Formula  Space group  Theory  Remark  Result
cubic AlAuHf  F-43m  r²SCAN  signs depend on the cell's orientation  piezoelectric matrix element d14 (strain-charge form) 8.6 pC/N
cristobalite-like GeSe2  I-42d  r2SCAN+rVV10 and r2SCAN  signs depend on the cell's orientation  piezoelectric matrix element d14 (strain-charge form) -1.7 pC/N; piezoelectric matrix element d36 (strain-charge form) 10.1 pC/N
monoclinic VHfSi2O7  C2  r2SCAN+U and HSE06  signs depend on the cell's orientation  piezoelectric matrix element d34 (strain-charge form) 1.4 pC/N; piezoelectric matrix element d36 (strain-charge form) -0.7 pC/N
beta-La2WO6  P212121  r²SCAN  signs depend on the cell's orientation  piezoelectric matrix element d14 (strain-charge form) -9.4 pC/N; piezoelectric matrix element d25 (strain-charge form) -10.6 pC/N; piezoelectric matrix element d36 (strain-charge form) 8.7 pC/N